First-principles data

crystal	case	method	remark	defect-induced Ti 2p BE shift without final-state effects (mean of 2 atoms 3.5 Å from the defect center) [eV]
amorphous ZrO2 between TiN(001) electrodes with 5.2 more O per nm²	F on O's site (1.9 Å into the amorphous ZrO2 from the electrode's outer plane; nearest its centre are F at 0.0 Å, Ti at 2.1 Å and Zr at 2.2 Å) in a stack	PBEsol on r²SCAN geometries	atoms' shifts narrowly missed their lab check; one small model of the interface	0.05